## P4/mcc TaTe4(100) on R-3m SrCN2(01-12)
r2SCAN+rVV10 results
remark: this method failed a lab check: work of separation
ideal work of separation (W_sep): 0.324 J/m²

## Pnma TiSi(001) on I4/mcm Co2B(110)
r2SCAN+rVV10 results
ideal work of separation (W_sep): 3.89 J/m²
minimum distance across the interface d_min: 2.21 Å
contact potential difference Φ(TiSi) − Φ(Co2B): -0.803 eV

## HoTl (110)/cubic TaN (100)
r2SCAN+rVV10 results
ideal work of separation (W_sep): 2.20 J/m²
minimum distance across the interface d_min: 2.34 Å
contact potential difference Φ(HoTl) − Φ(TaN): 0.879 eV

## Ag (110)/CuAlSe2 (110), fit 3
r2SCAN+rVV10 results
remark: this method failed a lab check: work of separation
ideal work of separation (W_sep): 0.845 J/m²

## SrN6 (001)/Si (110)
r2SCAN+rVV10 results
ideal work of separation (W_sep): 0.967 J/m²
minimum distance across the interface d_min: 1.78 Å
interfacial dipole shift: -0.136 eV

## NbIr (100)/hexagonal MoTe2 (0001)
r2SCAN+rVV10 results
remark: this method failed a lab check: work of separation
ideal work of separation (W_sep): 1.59 J/m²

## Mg2GeO4 (111)/Mg3Nb6O11 (0001)
r2SCAN+rVV10 results
ideal work of separation (W_sep): 3.26 J/m²
minimum distance across the interface d_min: 1.92 Å
interfacial dipole shift: -0.190 eV

## P42/mnm TiO2(100) on Cmce FeSi2(201)
r2SCAN+rVV10 results
ideal work of separation (W_sep): 1.31 J/m²
minimum distance across the interface d_min: 1.71 Å
interfacial dipole shift: 0.739 eV

## Gd3NbO7 (010)/triclinic HfZrO4 (001) [baddeleyite (001)], fit 2
r2SCAN+rVV10 results
ideal work of separation (W_sep): 1.93 J/m²
minimum distance across the interface d_min: 2.06 Å
interfacial dipole shift: -0.0627 eV

## BiGaO3 (100)/Si2N2O (110)
r2SCAN+rVV10 results
ideal work of separation (W_sep): 2.44 J/m²
minimum distance across the interface d_min: 1.62 Å
interfacial dipole shift: -1.22 eV

## YMg (110)/Ga2AsP (100) [zincblende (110)]
r2SCAN+rVV10 results
remark: this method failed a lab check: work of separation
ideal work of separation (W_sep): 2.40 J/m²

## CeO2 (110)/MgF2 (100)
r2SCAN+rVV10 results
ideal work of separation (W_sep): 0.417 J/m²
minimum distance across the interface d_min: 2.57 Å
interfacial dipole shift: -0.445 eV

## TaSi2 (0001)/FeNi3 (111)
r2SCAN+rVV10 results
ideal work of separation (W_sep): 4.74 J/m²
minimum distance across the interface d_min: 2.28 Å
contact potential difference Φ(TaSi2) − Φ(FeNi3): -0.803 eV

## Pna21 MgGeN2(010) on P63/mmc WSe2(0001)
r2SCAN+rVV10 results
ideal work of separation (W_sep): 0.355 J/m²
minimum distance across the interface d_min: 3.06 Å
interfacial dipole shift: 0.133 eV

## NdGa2 (10-11)/α-W (100)
r2SCAN+rVV10 results
ideal work of separation (W_sep): 3.47 J/m²
minimum distance across the interface d_min: 2.52 Å
contact potential difference Φ(NdGa2) − Φ(W): -0.487 eV

## ThTe (110)/Ca3PN (110)
r2SCAN+rVV10 results
remark: this method failed a lab check: work of separation
ideal work of separation (W_sep): 1.15 J/m²

## TiRu (100)/4H SiC (10-10)
r2SCAN+rVV10 results
remark: this method failed a lab check: work of separation
ideal work of separation (W_sep): 3.99 J/m²

## Na (110)/LuRh2 (110)
r2SCAN+rVV10 results
ideal work of separation (W_sep): 1.59 J/m²
minimum distance across the interface d_min: 2.85 Å
contact potential difference Φ(Na) − Φ(LuRh2): -1.46 eV

## Fm-3m CrN(100) on Fm-3m NaBr(100)
r2SCAN+rVV10 results
ideal work of separation (W_sep): 0.416 J/m²
minimum distance across the interface d_min: 3.01 Å
interfacial dipole shift: 0.816 eV

## Fm-3m Al(110) on Pnma BiCuS2(100), fit 3
r2SCAN+rVV10 results
remark: this method failed a lab check: work of separation
ideal work of separation (W_sep): 1.14 J/m²

## In (001)/LaBi (100)
r2SCAN+rVV10 results
ideal work of separation (W_sep): 0.890 J/m²
minimum distance across the interface d_min: 3.53 Å
contact potential difference Φ(In) − Φ(LaBi): 0.271 eV

## Cu (111)/Hf (0001), fit 4
r2SCAN+rVV10 results
ideal work of separation (W_sep): 4.00 J/m²
minimum distance across the interface d_min: 2.58 Å
contact potential difference Φ(Cu) − Φ(Hf): 0.460 eV

## KrF2 (112)/CaZrO3 (010)
r2SCAN+rVV10 results
ideal work of separation (W_sep): 1.31 J/m²
minimum distance across the interface d_min: 1.95 Å
interfacial dipole shift: 1.95 eV

## Fe4N (111)/Cu3Au (111)
r2SCAN+rVV10 results
ideal work of separation (W_sep): 3.89 J/m²
minimum distance across the interface d_min: 2.54 Å
contact potential difference Φ(Fe4N) − Φ(Cu3Au): -0.153 eV